Simulation summary

With LDA, we obtain for the (10-10) surface of AgPd2AuSn2 in P-3m1 (4.0 Å film) an electronic DOS in a window of about ±0.2 eV centered on the Fermi energy of 0.476 states/eV per atom.